Computed values

| Formula | Symmetry | Case | Theory | Remark | Result |
|---|---|---|---|---|---|
| one H2 molecule on free-standing pristine monolayer 1H-MoS2 | - | - | rev-vdW-DF2 on r2SCAN+rVV10 geometries | r2SCAN+rVV10 missed its lab check on the few such cases measured | adsorption energy (in its physisorption well, negative if bound) -0.047 eV |
| Ru(0001) (clean surface) | - | O atom (bonded to C, and to Ru of the surface) of intact adsorbed Ru(acac)3, at a coverage of 0.63/nm² | r2SCAN ΔSCF on r2SCAN+rVV10 geometries | its lab check passed, but had no case like this; partly dissociated, with a bond stretched by over 18% | core-level O 1s binding energy (from the Fermi level, calibrated to one measured line) 530.59 eV |
| (110) silicon with a SiO2 overlayer | - | Si dangling bond (backed by three Si, a centre of the Pb family) near the interface, 0.9 Å into the Si from interface 1, total charge 0, reaction: Si• + H2S → Si-SH + H | DFT (r2SCAN) | one path at one site in one model; the bonds that change differ from those named; the released atom ends up bonded, not free; the products have a lower arrangement; not checked against measurements | reverse barrier 0.56 eV |
| rhombohedral LAO | R-3c, no. 167 | H_{i}–Hf_{Al}, ground-state structure at each charge state q | hybrid DFT (HSE06) | rough, as the host's stress is far from linear; the supercell may bias an open shell's anisotropy; not checked against measurements | transition level above the valence band top at a hydrostatic volume change of -1.5% (+1/0) 1.938 eV; transition level above the valence band top at a hydrostatic volume change of +1.5% (+1/0) 1.917 eV; transition level above the valence band top at +2% biaxial strain in the (001) plane (+1/0) 1.830 eV; transition level above the valence band top at -1% strain under uniaxial stress along [100] in the most favourable orientation (+1/0) 1.838 eV |
| wurtzite gallium nitride | - | S_{N}–Fe_{Ga}, ground-state structure at each charge state q | DD-r2SCAN | not checked against measurements | lowest principal value of the elastic dipole (positive if it expands the crystal) (charge +1, Fermi level at the valence band top) 13.6 eV; middle principal value of the elastic dipole (positive if it expands the crystal) (charge +1, Fermi level at the valence band top) 19.1 eV; highest principal value of the elastic dipole (positive if it expands the crystal) (charge +1, Fermi level at the valence band top) 19.1 eV |
| Te-doped GaAlAs2 (P-4m2, 1.4×10²¹ cm⁻³, 6.25% of As sites substituted) | - | ordered alloy, neutral dopants in a periodic supercell, undoped r2SCAN lattice parameters, without SOC | DFT (r2SCAN) | not checked against measurements | shift on doping of the lowest level into which the conduction band edge splits -0.085 eV; spectral weight of the lowest level into which the conduction band edge splits 50 %; shift on doping of the second-lowest level into which the conduction band edge splits -0.045 eV; spectral weight of the second-lowest level into which the conduction band edge splits 49 % |
| ferroelectric orthorhombic (Pca2_1) Hf0.5Zr0.5O2(001) sandwiched between RuAl(110) electrodes under short-circuit conditions | - | film 8 cation planes thick, ordered alloy, RuAl (CsCl type) coherently strained to the film, abrupt single-domain model, polarization relative to cubic fluorite, top interface with 1/2 F added per outermost cation, polarized toward the top interface | HSE06 band edges on the r2SCAN+rVV10 line-up | this method missed its lab check | electron barrier (interface that the polarization points away from) 2.12 eV; electron barrier (interface that the polarization points toward) 2.60 eV; hole barrier (interface that the polarization points away from) 3.65 eV; hole barrier (interface that the polarization points toward) 3.16 eV |
| aqueous H2O2/HF oxidation of the corner SiF-Si bond on an H-terminated Si10 cage representing Si(111) | - | 3 more explicit waters, c(etchant) = 1 mol/L, etchant preassembled, oxidation in multiple steps | LC-ωPBE-D3(BJ)/SMD//B3LYP-D4 | this method missed its lab check; the change with temperature is unreliable | log10 of the Eyring rate per bond in s⁻¹ (80 °C, 1 mol/L of preassociated etchant) -3.8 |
| carbon vacancy close to the interface between a SiO2 overlayer and 4H-SiC(11-20) | - | on the 4H-SiC side, 2.3 Å from interface 1, site with 4 Si nearest neighbors | TASK | one site in one model; the carrier is trapped on other atoms nearby; involves a charge that breaks a bond of the interface's own; the same calculation in HSE06 missed its lab check | effective correlation energy U (charge +1) 1.30 eV; effective correlation energy U (charge 0) 1.18 eV; effective correlation energy U (charge -1) 0.77 eV |
| antipolar orthorhombic Hf0.5Zr0.5O2 (space group Pbca) with substitutional magnesium at 3.12% of cation sites, charge-compensating vacancies at 1.56% of O sites and uncompensated vacancies at another 1.56% of O sites | - | fully relaxed Zr16Hf15MgO62 supercell, one special quasi-random structure | HSE06 on r2SCAN+rVV10 geometries | not checked against measurements | energy relative to the polar Pca21 phase -6.4 meV per formula unit |
| amorphous indium zinc oxide with an atomic In:Zn ratio of 1:5 | - | O atom (of a hydroxyl; neighbours Zn at 1.97 Å (which has 4 O), Zn at 2.01 Å (4 O), Zn at 2.06 Å (4 O); H at 1.006 Å; 1.01 Å from the defect) at interstitial H (charge +1; as a hydroxyl; nearest metals Zn at 2.2 Å, Zn at 2.3 Å, Zn at 2.4 Å, Zn at 2.5 Å and Zn at 2.6 Å) | LAK on r2SCAN geometries | such values missed their lab check; a learned potential made the glass | quadrupole coupling C_Q of ¹⁷O -3.53 MHz; field-gradient asymmetry η 0.43 |
| HfSSe/SnS2 heterobilayer (HfSSe on top, Se-Hf-S from the bottom) with the top layer slid 7/12 of the long cell diagonal from AbC CaB stacking | - | in-plane positions lettered from the bottom up, anions as capitals, layers strained to match, AbC AbC corresponds to 1/3 | r2SCAN+rVV10 | not checked against measurements | energy relative to AbC AbC stacking 17.35 meV per unit cell; interlayer spacing between the facing atomic planes 3.213 Å; electrostatic potential step (vacuum above minus below) 82.4 mV |